First-principles data

Compound & System & Functional & Bond length from In to the ligand's alcohol OH [Å] & Bond length from In to the ligand's amine N [Å] & Shortest bond length from In to water [Å] & Longest bond length from In to water [Å] \\
\hline
triply charged cation [In(C6H15NO3)(H2O)3]³⁺ in water & capped octahedral, singlet, ligand bound by 3 alcohol OH and 1 amine N, protonated at coordinated alcohol O ×3; ligand, in any protonation state: triethanolamine & B3LYP-D4/C-PCM with no outer waters & 2.274 & 2.354 & 2.253 & 2.259 \\